Calculated properties

formula & space group & system & method & remark & result \\
\hline
Si$_{3}$N$_{4}$/GaN structure with polar interfaces & - & Si atom (bonded to 2 N at 1.75 to 1.82 Å and 2 Si at 2.30 to 2.47 Å; 0.8 Å from the defect's centre; 3.9 Å into the amorphous Si3N4 from the interface at the Ga face (0001) of GaN) at an N vacancy (charge -1; 3.7 Å into the amorphous Si3N4 from the interface at the Ga face (0001) of GaN) in a stack & PBEsol ΔSCF on HSE06 geometries & atoms' shifts narrowly missed their lab check; one small model of the interface; includes a wider rearrangement of the stack; atoms move off their sites; the frozen core made Si's shifts 12% too large in test molecules & Si 2p core-level shift relative to the same atom in the defect-free structure -1.81 eV; Si 2p binding-energy shift excluding final-state screening, vs. the same atom with no defect -1.23 eV; ΔE$_{B}$^final(Si 2p), screening term only, vs. the same atom without the defect -0.58 eV \\
the gas-phase dissociation SiCl3(OMe)⁻ → SiCl2(OMe) + Cl⁻ & - & - & ωB97M-V//ωB97X-D3(BJ) & not checked against measurements & reaction energy for dissociation at 0 K 1.62 eV \\
Ti adatom on the mixed Si–Ti termination of C49-phase TiSi$_{2}$(001) & - & ideal cut & GGA-PBEsol & the same calculation in r2SCAN missed its lab check on pure metals' adatoms; its lowest form is Ti on Si's site plus Si adatom; uses lower magnetic states in which it wasn't relaxed; this ideal face wouldn't be stable in equilibrium & migration barrier along [100] 1.30 eV; Q$_{∥}$ (E$_{f}$ + E$_{m}$) for diffusion parallel to [100], stoichiometric crystal at 300 °C 2.92 eV; energy difference ΔE (saddle point minus unreconstructed defect) for the [100] migration path 0.74 eV \\
ML MoS$_{2}$ & - & one impact of a neutral 5 eV H atom, incident along the normal, aimed at a point 0.1 Å from the highest Mo atom, on a line that passes 1.77 Å from S at the top and 1.80 Å from S at the top, slab at 0 K, depths below the host's highest atom, negative above it & r2SCAN molecular dynamics & one trajectory, not a mean & rise in potential energy 0.3 fs into the simulation -0.06 eV; rise in potential energy 2.3 fs into the simulation -0.05 eV; rise in potential energy 4.4 fs into the simulation 0.13 eV; rise in potential energy 6.4 fs into the simulation 0.45 eV; rise in potential energy 8.6 fs into the simulation 0.76 eV; rise in potential energy 10.4 fs into the simulation 4.93 eV \\
beta-Si$_{3}$N$_{4}$ & - & N vacancy complexed with a Ge atom occupying a Si lattice site, on the N site with 3 Si neighbours at a mean 1.73 Å, net spin 1 μB at charge 0 and 0 μB at charge -1, in a metastable form at charge -1 & r²SCAN & such barriers missed their lab check, and real ones can be far lower & height of the crossing point above the initial-state minimum in the configuration coordinate diagram, electron capture at q = 0 0.63 eV; Marcus electron-capture barrier, q = 0 0.56 eV; classical h⁺ capture barrier (CCD curve crossing, q$_{initial}$ = -1) 0.64 eV; Marcus-theory energy barrier to hole capture, initial charge -1 0.46 eV \\
lanthanum interstitial in hydrogenated SiCN glass, 39 at.% hydrogen & - & charge +1, Fermi level at mid-gap, mean over cells' lowest sites & DD-PBE0 on r2SCAN geometries & not checked against measurements; the glass is a bond-switching model & solution energy relative to an isolated La atom -4.79 eV \\
adsorbed SiCl$_{2}$F on Si-terminated TaSi$_{2}$(10$\bar{1}$2) & - & - & rev-vdW-DF2 & - & closest Si(ads)–Ta(surf) contact 2.63 Å; intramolecular F–Si bond length of the adsorbed species 1.62 Å; intramolecular Si–Cl bond length of the adsorbed species 2.11 Å \\
reaction of adsorbed NbF$_{5}$ with adsorbed Si to form adsorbed NbF$_{4}$ and adsorbed SiF on the Si-terminated (10$\bar{1}$2) facet of NbSi$_{2}$ & - & - & RPBE//rev-vdW-DF2 & - & activation energy E$_{a}$ (reference: reactants adsorbed separately) 0.64 eV \\
TiTaN$_{2}$ & I4$_{1}$/amd & W atom occupying a Ta lattice site, an ordered alloy & r²SCAN & not checked against measurements & defect formation energy of dissolved W, chemical potentials fixed by bulk W and bulk Ta 1.98 eV \\
H-covered InP(001)-2×2 & - & reaction Si2H6(g) + H* → SiH3* + SiH4(g) (exchange with a surface group; the molecule's Si atom bonds to the surface group's H atom, and the rest of the molecule stays on the surface) at a surface P atom, one H on each dimer, 1.39 nm² cell & HSE06-D3(BJ)//r2SCAN+rVV10 & its k-points omit Γ, so the gap may be too wide & theoretical thin-slab band gap with surface states for the starting surface 1.89 eV; vacuum-referenced highest occupied level of the unreacted slab -5.30 eV; lowest unoccupied orbital energy of the unreacted slab on the vacuum scale -3.41 eV; theoretical E$_{LUMO}$ − E$_{HOMO}$ of the thin slab in the TS configuration (surface states counted) 1.72 eV; theoretical thin-slab band gap including surface states after the reaction and removal of any gaseous product 1.84 eV; E$_{HOMO}$ (slab, vs. vacuum, after reaction, any gas product removed) -5.18 eV \\
a-SiCN:H (39 at.% H, Si$_{36}$N$_{22}$C$_{28}$H$_{54}$) & - & reaction Si-H + HF → Si-F + H2 of one molecule with one Si-H bond, at one 1.5 Å bond picked for a low product, with the attacked Si bonded to 1 H, 2 N and 1 C, and the leaving H to 1 Si, with the molecule beside it, before it reacts & r2SCAN+rVV10 & the glass is a bond-switching model & leaving-group distance d(Si–H_lg) at the attacked Si 1.52 Å; r(Si_attacked–F_molecule) 3.57 Å; distance d(F–H) between the molecule's F and the H being transferred 0.95 Å; H–H distance between the leaving and transferred atoms 1.44 Å \\
RuAl & Pm$\bar{3}$m & C atoms dispersed at random in the lattice interstices, 11.8 per 100 lattice sites & GGA-PBEsol & - & typical nearest-neighbour C–C separation 3.58 Å; typical separation of C from its nearest Al neighbour 1.93 Å; typical separation of C from its nearest Ru neighbour 2.03 Å; typical nearest-neighbour Al–Al separation 2.71 Å; typical separation of Al from its nearest Ru neighbour 2.52 Å; typical nearest-neighbour Ru–Ru separation 2.92 Å \\
bare Ru(0001) & - & reaction Hf(OtBu)4 → Hf(OtBu)3* + OtBu* (Hf(OtBu)4 = tetrakis(tert-butoxo)hafnium) at a full inhibitor layer of bis(dimethylamino)dimethylsilane (bound by SiMe2(NMe2)2 → SiC6H17N2* + ½ H2; 1.9 per nm²), 1.57 nm² cell, gas at 10 Pa & transition-state theory on r2SCAN+rVV10 & not checked against measurements; from a constrained structure, not a true saddle; the final products' energy is unknown; the inhibitors move aside, over an unknown barrier; with estimated vibrations & log10 of the net rate per site in s⁻¹ at 150 °C, for this reaction in the absence of competing ones -43.3; log10 of the net rate per site in s⁻¹ at 250 °C, for this reaction in the absence of competing ones -36.0; log10 of the net rate per site in s⁻¹ at 350 °C, for this reaction in the absence of competing ones -31.1 \\
O in place of one Si atom 1.4 Å below the Si-terminated NiSi2(111) surface & - & O relaxes off the site & rev-vdW-DF2 & metastable, as the impurity lies lower away from the site & O height above the topmost atoms of the clean surface 0.10 Å; deviation of the oxygen atom from the regular lattice position 1.95 Å; shortest d(O–Si) 1.64 Å; shortest d(O–Ni) 1.97 Å; Bader charge on O -1.33 e; largest shift in a host atom's position 0.84 Å \\
amorphous In-Ga-Zn oxide (In:Ga:Zn = 2:3:1) & - & O atom (neighbours Ga at 1.83 Å (which has 4 O), In at 1.98 Å (5 O), In at 2.13 Å (6 O); 1.99 Å from the defect) at an O vacancy (charge +1; the missing O was bonded to 1 In, 1 Ga and 2 Zn; nearest metals Zn at 1.9 Å, Zn at 1.9 Å, Ga at 2.0 Å, In at 2.4 Å and In at 3.3 Å) & HSE06 on r2SCAN geometries & not checked against measurements; a learned potential made the glass; the structure isn't a minimum in HSE06; this form is never the stable one in HSE06 & one-third of the trace of the ¹⁷O hyperfine tensor -29.8 MHz; principal value of A(¹⁷O) with the smallest magnitude -19.9 MHz; ¹⁷O hyperfine principal value (intermediate in magnitude) -20.3 MHz; largest-magnitude principal value of the ¹⁷O hyperfine tensor -49.2 MHz \\
indium zinc oxide (amorphous, 1 In per 1 Zn) & - & O atom (bonded to 2 In and 2 Zn; 3.50 Å from the defect) at an O vacancy (charge 0; the missing O was bonded to 2 In and 1 Zn; nearest metals In at 1.7 Å, Zn at 2.0 Å, In at 2.2 Å, In at 3.1 Å and Zn at 3.8 Å) & LAK on r2SCAN geometries & such values missed their lab check; a learned potential made the glass; the sign means little, as η is near 1 & ¹⁷O quadrupole coupling constant (C_Q) 1.54 MHz \\
isolated S⁰–Zr⁰ atom pair & - & lowest electronic state found, classical scattering by the repulsive part of the potential, S striking Zr at rest, by laboratory energy & scalar-relativistic r2SCAN & not checked against measurements & S$_{n}$(E = 135 eV) 205 eV Å²; S$_{n}$(E = 405 eV) 372 eV Å²; S$_{n}$(E = 1351 eV) 602 eV Å²; S$_{n}$(E = 4054 eV) 866 eV Å² \\
substitutional Zr at the Co site 3.8 Å below the Si-terminated CoSi$_{2}$(111) surface & - & Zr relaxes off the site & rev-vdW-DF2 & this method missed its lab check on pure metals; the thin clean slab is slightly more stable with its upper planes slid; a host atom moved far off its site & substitution energy of Zr for Co relative to solid Zr and ferromagnetic bulk Co 1.86 eV \\
H-covered AlN(0001) & - & reaction Ga(CH3)3(g) + H* → Ga(CH3)2* + CH4(g) (exchange with a surface group; the molecule's C atom bonds to the surface group's H atom, and the rest of the molecule stays on the surface) at a surface Al atom, H on three top atoms in four, 1.00 nm² cell & r2SCAN+rVV10 & not checked against measurements; other bonds change too; the product isn't quite the equation's & overall reaction energy, from separated reactants to separated products -0.31 eV; energy of reaction from isolated reactants to adsorbed products, before any product desorbs -0.44 eV; desorption energy E$_{des}$ (gaseous product) 0.14 eV \\
zinc-blende GeSi & F-43m & Ni on Ge's site & r²SCAN & - & minimum Ni–Si interatomic distance in charge state 0 2.19 Å; nickel displacement from the lattice site in the 0 charge state 0.19 Å; minimum Ni–Si interatomic distance in charge state -1 2.19 Å; nickel displacement from the lattice site in the -1 charge state 0.15 Å; minimum Ni–Si interatomic distance in charge state -2 2.17 Å; nickel displacement from the lattice site in the -2 charge state 0.08 Å \\
one Pt atom on a free-standing trigonal-prismatic (1H) WSe$_{2}$ monolayer lacking one Se atom in the upper face and the Se atom directly beneath it & - & - & HSE06+rVV10 on r2SCAN+rVV10 geometries & the same calculation in r2SCAN+rVV10 missed its lab check; the saddle is unconfirmed & relative energy of the permeation transition state (reference: isolated atom) -3.31 eV; energy difference between the penetration transition state and an adatom on the pristine sheet, positive if the transition state is higher -0.73 eV \\
bare Cu(111) & - & surface Cu atom (bonded to 9 Cu, and to C of the adsorbate; level with the adsorbate-free surface's top heavy atom; one of 3 alike) beside intact adsorbed CN, coverage 1.14 per nm² & r2SCAN+rVV10 & - & shortest Cu–Cu bond 2.50 Å; longest Cu-Cu bond distance 2.56 Å; distance from surface Cu to the bonded C atom of the adsorbate 2.04 Å \\
aqueous oxidation of the Ge-Ge bond of Ge(GeH3)(SiH3)(OH)-GeH3 (a cluster model of SiGe) by peracetic acid & - & 3 further explicit waters, etchant at 1 mol/L, one-step oxidation & ωB97M-V/C-PCM//B3LYP-D4 & this method missed its lab check; B3LYP-D4 and ωB97M-V disagree, so the saddle may be misplaced; probably too high, as this functional overestimates saddles with a long O-O bond; ωB97M-V's barriers for Ge and SiGe are far above those from measured etch rates & activation free energy at 25 °C (largest rise from the reactants or any earlier minimum) 134.4 kJ/mol; log10 of the pseudo-first-order Eyring rate constant per bond in s⁻¹ at 25 °C and 1 mol/L etchant -10.8 \\
amorphous phase of InGaZnO$_{4}$ (270 K/ps quench) & - & Zn atom (bonded to 4 O at 1.91 to 2.14 Å), defect-free, quenched sample 2 & HSE06 on r2SCAN geometries & such values missed their lab check; a learned potential made the glass; the sign means little, as η is near 1 & C_Q (e²qQ/h) of ⁶⁷Zn 26.3 MHz \\